Compound  Case  Method  Effective number of nearest neighbors of Ba  Average bond distance of Ba to its bonded neighbors [Å]  Effective number of nearest neighbors of Hf  Average bond distance of Hf to its bonded neighbors [Å]  Effective number of nearest neighbors of Zr  Average bond distance of Zr to its bonded neighbors [Å]
Hf0.5Zr0.5O2 with the monoclinic P21/c structure, Ba acceptors on 6.25% of the cation sublattice, O-site vacancies (3.12%) providing charge compensation  clamped to the polar phase's (001) plane at 0% biaxial strain, in its own lowest orientation, one quasi-random Hf15Zr15Ba2O62 cell  r2SCAN+rVV10  5.9  2.576  6.6  2.122  6.5  2.135